Simulation summary

Within DFT (r2SCAN), the (110) facet of AlCoIrMn (space group F4̄3m) (t_film = 4.1 Å) (remark: doubtful) is found to have a work function of 4.37 eV.
Within DFT (r2SCAN), the (010) surface of InGa4Al (space group C2/m) (9.6 Å film) is found to have a work function of 4.36 eV.
Within TASK, the (100) facet of AgAuBaGe₂ (space group I4̄m2) (t_film = 9.1 Å) is found to have a work function of 3.13 eV.
The (100) facet of AuSb₄Sn₅ (space group I4/mmm) (t_film = 4.2 Å) was studied in r²SCAN+SOC, where its work function equals 4.56 eV.
The (110) surface of In5As2Sb3 (space group C2/m) (7.8 Å film) was studied in TM (remark: doubtful), where its work function equals 4.27 eV.
The (110) facet of CeMg (space group Pm3̄m) (t_film = 8.0 Å) was studied in PBEsol+SOC, where its work function equals 3.33 eV.
Within DFT (LDA), the (100) surface of Ag3Sn (space group Imm2) (6.3 Å film) is found to have a work function of 4.16 eV.
Within DFT (r2SCAN), a (100) film of Ir₈Mo (film thickness ~8 Å, {110}-oriented with respect to the parent cubic axes) is found to have a work function of 4.79 eV.
A (010) film of Ni2GaP (about 8 Å thick (on the ordered crystal's own axes), with Sb for the outermost P) was studied in HISS+SOC, where its work function equals 4.88 eV.
The (110) surface of ZrNb2Mo (space group P4/mmm) (6.8 Å film) was studied in HSE03, where its work function equals 4.46 eV.
The (100) surface of NbAuAl (space group I4mm) (8.9 Å film) was studied in DFT (LDA), where its work function equals 4.19 eV.
Within DFT (PBEsol), substitutional vanadium on the Mo site (site 2 of 2) in a sheet of Mo₂Nb₂S₁₀W (1/4 substitution) is found to have a work function of 5.96 eV.
Within MS-B86bl, the (110) surface of NbVRu2 (space group P4/mmm) (6.2 Å film) is found to have a work function of 4.52 eV.
A (10-10) film of CO₂Zr₆ (~15 Å thick, indexed on the ordered crystal's axes, outermost O replaced by Se) was studied in DFT (LDA), where its work function equals 3.96 eV.
Within DFT (r2SCAN), the (010) facet of Al₃CuY₂ (space group Cm) (t_film = 8.9 Å) is found to have a work function of 3.89 eV.
Within DFT (r2SCAN), the (11-20) surface of Zr2TiVC4 (space group R3m) (6.3 Å film) is found to have a work function of 3.18 eV.
Within DFT (PBEsol), a (10-10) film of Sb₂TeY₃ (thickness ≈ 11 Å, indexed as {211} in the underlying cubic cell, Lu substituted for the outermost Y) is found to have a work function of 4.06 eV.
The (010) facet of As₂La (space group P2₁/c) (t_film = 3.4 Å) was studied in rev-vdW-DF2 (remark: doubtful), where its work function equals 3.59 eV.
Within HSEsol, the (101̄0) facet of Co₃FeNi₈ (space group P3̄1m) (t_film = 3.7 Å) (remark: doubtful: the cells may be in different spin or electronic states, so their differences needn't come from the stated change) is found to have a work function of 4.26 eV.
The (112̄0) facet of S₂Sc₃ (space group R3̄m) (t_film = 7.1 Å) was studied in DFT (PBEsol), where its work function equals 3.18 eV.
The (112̄0) facet of AgGaSc (space group P6₃/mmc) (t_film = 8.9 Å) was studied in r²SCAN+rVV10, where its work function equals 4.25 eV.
Within mTASK, the (001) facet of Al₂Os (space group I4/mmm) (t_film = 8.3 Å) is found to have a work function of 2.32 eV.
The (112̄0) facet of As₂LaPd₂Sr (space group P3̄m1) (t_film = 6.5 Å) was studied in mTASK, where its work function equals 3.22 eV.
Within DFT (PBEsol), the (110) facet of AgMg₂Ni (space group Fm3̄m) (t_film = 11.1 Å) is found to have a work function of 4.07 eV.